Simulation summary

crystal & space group & system & method & remark & result \\
\hline
Cl/Si$_{0.5}$Ge$_{0.5}$(100)-(2×1) at a coverage of one Cl on each dimer atom & - & etch step (*Si)GeCl3 → *SiCl + GeCl2(g) (GeCl2 leaving; once the site has reacted with 2 HCl), Ge site with initial bond lengths Ge–Cl 2.15, 2.15, 2.15 Å and Ge–Si 2.43 Å, 2.15 and 2.43 Å bonds cleaved, 1.22 nm² cell & r2SCAN+rVV10 & this method missed its lab check on barriers; includes the strain of a crowded layer; may include the relief of strain in an etched pit; one random arrangement of the alloy & ΔE‡_rev (adsorbed products → TS) 0.99 eV \\
(benzene)(1,3-cyclohexadiene)ruthenium adsorbed on bare Cu2O(111) & - & not dissociated, surface concentration 0.81E14 cm-2 & RPBE-D3//r2SCAN+rVV10 & not checked against measurements; partly dissociated, with a bond stretched by over 18%; the surface is metastable, as it has a lower form & E$_{slab}$+ads − E$_{slab}$ − E$_{ads}$,free -2.39 eV \\
protolytic ligand substitution of Ga(CH$_3$)$_3$(g) with CH$_3$C(O)OH(g) that produces Ga(CH$_3$C(O)O)(CH$_3$)$_2$(g) and releases CH$_4$(g) & - & - & transition-state theory with Eckart tunneling on PBE0-D3(BJ)//ωB97X-D3(BJ) & the same calculation in ωB97M-V missed its lab check on rates; overstated, as the saddle lies below the reactants & log₁₀ of the rate coefficient in cm³ molecule⁻¹ s⁻¹ at 100 °C in the high-pressure limit -10.3; log₁₀ of the rate coefficient in cm³ molecule⁻¹ s⁻¹ at 200 °C in the high-pressure limit -11.2; log₁₀ of the rate coefficient in cm³ molecule⁻¹ s⁻¹ at 300 °C in the high-pressure limit -11.8; log₁₀ of the rate coefficient in cm³ molecule⁻¹ s⁻¹ at 400 °C in the high-pressure limit -12.1 \\
reaction NiCp(NO)* + H* → Ni(NO)* + CpH* on Ni/Si-terminated NiSi(111) precovered with 2.6 H per nm² & - & in-plane cell area 1.16 nm² & RPBE//rev-vdW-DF2 & the layer rearranges into a higher form than its reference, and a lower one may exist; a lower path, on which other bonds change too, may exist; the clean surface's value is doubtful; only an estimate, as no saddle converged; further bonds break past the saddle & E$_{TS}$(covered) − E$_{TS}$(clean), both relative to the gas phase 1.69 eV \\
zinc-blende gallium arsenide & - & silver substituting for gallium (AgGa), charge -1, spin 1/2, about C1 symmetry, nucleus: As with 3 Ga at 2.40 to 2.44 Å and 1 Ag at 2.51 Å, 4.06 Å from the atom with the most spin & HSE & sensitive to the k-mesh & quadrupole coupling constant e²qQ/h of ⁷⁵As -66.0 MHz; EFG asymmetry (V$_{xx}$ − V$_{yy}$)/V$_{zz}$ 0.34; Voronoi spin population of the atom 0.094 electrons; PAW-sphere s spin population of the atom 0.003 electrons; PAW-sphere p spin population of the atom 0.051 electrons; d-projected spin magnetization within the atom's PAW sphere 0.001 electrons \\
thermal ALD of rhodium films on Rh(100) from Rh(CH$_2$CHCH$_2$)$_3$, with O$_3$ as the second reactant & - & doses: 10 Pa for 2 s then 100 Pa for 10 s, with 5 s purges & a mean-field microkinetic model on RPBE//rev-vdW-DF2 (worse than guessing on published processes) & this model missed its lab check; the precursor already loosens a ligand as it lands; the model has no sink for the precursor's carbon, so any that stays limits growth; no sign that the precursor is stable; saturation is unsure, as dense layers rebuild the surface; near this end, the outcome rests on a by-product's vapour pressure, which is very unsure; near this end, etching may be this functional's error & ALD process window, max. temperature (50–400 °C scanned) 375 °C \\
bare tetragonal SrTiO3(001), SrO-ended & - & ordered monolayer of C6H6O (R-OH → RO* + H*, R = phenyl, H* on a surface anion) & r2SCAN+rVV10 on rev-vdW-DF2 geometries & not checked against measurements; a small difference, which magnifies errors & differential reaction energy per molecule from 2.20 to 3.30 molecules/nm² (negative = favorable) -1.6 eV; differential reaction energy per molecule from 3.30 to 4.95 molecules/nm² (negative = favorable) -1.3 eV \\
sapphire (alumina) & - & copper–nitrogen complex ($\mathrm{Cu_{i}}$–$\mathrm{N_{O}}$), charge +3, spin 3/2, about C1 symmetry, nucleus: O with 4 Al at 1.90 to 2.09 Å and 1 Cu at 1.98 Å, 3.9 Å from the atom with the most spin & HSE & - & PAW-sphere p spin population of the atom 0.070 electrons \\
C-type (bixbyite) In$_2$O$_3$(111) without adsorbates & - & surface O atom (bonded to 2 In, and to Mo of the adsorbate; 0.3 Å above the adsorbate-free surface's top heavy atom) beside intact adsorbed MoF6, surface concentration Γ = 0.56 nm⁻² & HSE06 ΔSCF on r2SCAN+rVV10 geometries & its lab check passed, but had no case like this; partly dissociated, with a bond stretched by over 18%; at best metastable, as a reacted form is lower; a bond of the surface opens & O 1s core ionization energy (relative to the vacuum level of the surface with no adsorbate, calibrated using one experimental peak) 536.30 eV; O 1s chemical shift referenced to the substrate's own O 1s line 1.40 eV \\
monoclinic HfO$_{2}$ & - & Tc-for-Hf substitution, charge -2, spin 1/2, about C1 symmetry, nucleus: O with 3 Hf at 2.08 to 2.12 Å, 2.66 Å from the atom with the most spin & r2SCAN on HSE06 geometries & in a test radical the isotropic part was over 25% off the all-electron value & ¹⁷O A$_{iso}$ -35.4 MHz; anisotropic ¹⁷O hyperfine coupling constant b (A∥ = a + 2b) -6.23 MHz \\
clean Mo(110) surface & - & band of the rock of CH3 bonded to Mo and Si (mixed with the rock of CH3 bonded to Si; the highest in wavenumber of 3 such; one mode per cell) at the reacting site after the step SiMe3(NMe2) → SiMe3* + NMe2*, in-plane cell area of 1.1 nm² & rev-vdW-DF2 & such values missed their lab check in r2SCAN+rVV10; the product may have lower forms & wave number (harmonic) 827 1/cm \\
third intermediate in the aqueous oxidation of the Ge-Si bond of Ge(SiH3)2(OH)-SiH3 (a cluster model of SiGe) by H2O2 & - & 3 further explicit waters, etchant at 1 mol/L, multistep oxidation; at this point: with the bond broken and nothing in its place & B3LYP-D4/C-PCM & - & Ge(central)–Si(leaving) bond length 4.390 Å \\
scission of the Si-N bond of Si(OH)$_3$-NHSiH$_3$ (a Si3N4 model cluster) by OH⁻ in aqueous solution & - & no explicit water beyond the model, etchant concentration 1 mol·L⁻¹, associative mechanism & B3LYP-D4/C-PCM & this method missed its lab check; with so few waters the barrier may be far off; ωB97M-V's Si-N barriers are far below those from measured etch rates & ΔG at 25 °C from the lower to the upper of the two points defining the ωB97M-V barrier 92.7 kJ mol⁻¹ \\
HfSiO$_4$ glass & - & reaction Si-O + NH3 → Si-NH2 + H-O of one molecule with one Si-O bond, for one 1.6 Å Si–O bond chosen for its low-energy transition state, attacked Si coordinated by 4 O, leaving O by 2 Si, Si–O–Si angle 130° & rev-vdW-DF2 on r2SCAN+rVV10 geometries & barely checked against measurements; a learned potential made the glass; other bonds change too; probably about 0.2 eV too low, to judge by coupled cluster on molecules; the search is unsure in glasses with a metal; includes the molecule's move from another atom, where it may react more easily; the attacked bond doesn't fully break & barrier to reaction from the molecule's energetically most favourable state beside the bond 1.46 eV \\
regular Ge-Ge bond with 2 added H atoms near the GeO$_2$/Ge(001) interface & - & located in Ge, interface 1 at a distance of 1.1 Å & HISS & one site in one model; a metastable level in HSE06; the passivant doesn't stay bonded at the defect; its depth differs with its charge; the same calculation in HSE06 missed its lab check & E(+2/+1) − E$_V$, with E$_V$ of Ge 0.69 eV \\
amorphous In-Ga-Zn oxide (In:Ga:Zn = 5:1:3) & - & In atom (bonded to 5 O; to 6 O without the defect; 2.39 Å from the defect) at an O vacancy holding one H (charge -1; as H on metal; the missing O was bonded to 2 In and 2 Zn; nearest metals Zn at 1.7 Å, Zn at 2.0 Å, In at 2.3 Å, In at 2.4 Å and Ga at 3.5 Å) & LAK on r2SCAN geometries & such values missed their lab check, which had only other elements; a learned potential made the glass; it may ionize in a larger cell; metals trap two of the electrons, and in HSE06 such forms are almost never as stable as charge +1; the sign means little, as η is near 1 & ¹¹⁵In quadrupolar coupling constant C_Q -169 MHz \\
hexagonal aluminum nitride (AlN) & No. 186 & cleavage along the (10$\bar{1}$4) plane, wz, cut across an interplanar spacing of 0.38 Å, Al outermost on each side & r2SCAN+rVV10 on r2SCAN geometries & not checked against measurements; the clean faces are a reconstruction, which may need heat to form; may depend on the slab's thickness & relaxed W$_{sep}$ (1×1 cell, total for the two surfaces) 6.51 J/m² \\
the reaction 1/2 ZrSi2(s) + SiH2Cl2(g) → 2 Si(s) + 1/2 ZrCl4(g) + H2(g) & - & - & RPBE//rev-vdW-DF2 & this method missed its lab check, putting depositions too far uphill & reaction energy (electronic) -0.38 eV; free energy of reaction, ΔG$_r$, at 200 °C and a partial pressure of 1 bar for each gas -0.63 eV; free energy of reaction, ΔG$_r$, at 300 °C and a partial pressure of 1 bar for each gas -0.67 eV; free energy of reaction, ΔG$_r$, at 400 °C and a partial pressure of 1 bar for each gas -0.72 eV \\
the reaction Ni(tmeda)* → Ni(CH3N(CH2)CH2CH2N(CH3)CH3)* + H* on Al-terminated NiAl(100) & - & tmeda: tetramethylethylenediamine & harmonic transition-state theory on RPBE//rev-vdW-DF2 & the barrier may be too low, as DFT didn't follow the whole path & log10 of the forward rate coefficient in s⁻¹ at 200 °C 0.2; log10 of the forward rate coefficient in s⁻¹ at 300 °C 2.4; log10 of the forward rate coefficient in s⁻¹ at 400 °C 4.0; log10 k$_b$ (s⁻¹ per site, unit coverages) at 300 °C -3.8 \\
pristine ($\bar{1}$11) facet of m-ZrO$_2$ & - & F atom (bonded to 2 Zr of the surface) of reacted hexafluorobutadiene (split into C4F4 (on O and Zr) and 2 × F (on Zr)), surface concentration Γ = 0.75 nm⁻² & PBEsol ΔSCF on r2SCAN+rVV10 geometries & not checked against measurements; other products may be lower & F 1s binding energy shift with respect to the F–C (1.35 Å) F of the free C$_4$F$_6$ molecule -4.64 eV \\
amorphous In-Ga-Zn oxide (In:Ga:Zn = 1:4:1) & - & O atom (neighbours Ga at 1.91 Å (which has 5 O), In at 2.06 Å (5 O), In at 2.15 Å (5 O); 3.54 Å from the defect) at an O vacancy (charge 0; the missing O was bonded to 1 In, 2 Ga and 1 Zn; nearest metals Ga at 1.5 Å, Zn at 1.8 Å, In at 2.3 Å, Ga at 2.8 Å and Zn at 3.1 Å), 1 eV broadening, energy scale calibrated to ZnO's measured peak & r2SCAN with a full core hole & such values missed their lab check; a learned potential made the glass & rising-edge energy at 0.25 Mb in the O K-edge absorption spectrum 531.36 eV; O K-edge absorption centroid position in the 528–548 eV window 538.96 eV; E$_{peak}$ (O K-edge XAS, peak 1 of 2) 532.7 eV; energy of the 2nd of 2 maxima in the oxygen K-edge X-ray absorption spectrum 540.2 eV \\
O vacancy plus F close to the interface between orthorhombic-phase Hf$_{0.5}$Zr$_{0.5}$O$_2$(100) and amorphous SiO$_2$ & - & in orthorhombic Hf$_{0.5}$Zr$_{0.5}$O$_2$, 3.0 Å from interface 1 & HISS & one site in one model; a nearby site is lower; a lower state of another sort isn't counted; not checked against measurements & binding energy (positive if bound) relative to a free F atom (Fermi level at the VBM of orthorhombic Hf0.5Zr0.5O2) 2.30 eV; binding energy (positive if bound) relative to a free F atom (Fermi level at mid-gap of orthorhombic Hf0.5Zr0.5O2) 5.52 eV \\
cleavage of the La(OAc)$_2$–OAc bond in gas-phase La(OAc)$_3$ & - & - & ωB97M-V//ωB97X-D3(BJ) & not checked against measurements & bond dissociation energy (BDE) at 0 K 6.11 eV \\
amorphous-phase SiO$_2$, θ(F) = 4.1 nm⁻² & - & ligand transfer F* + SiCl(CH3)3 → Cl* + SiF(CH3)3, which hands Cl to a top Si atom (originally bonded to 3 O and 1 F), surface area of 1.45 nm² per cell & ωB97M-V//r2SCAN+rVV10 & not checked against measurements; one patch of a glass that a learned potential made; the surface is metastable, as it has a lower form & E$_{ads}$ before reaction (negative = bound) -0.44 eV; reaction energy at infinite separation of both reactants and products 0.16 eV; ΔE$_{rxn}$ (separated reactants → adsorbed products, before desorption) -0.11 eV; ΔE$_{des}$ of the gaseous product 0.28 eV \\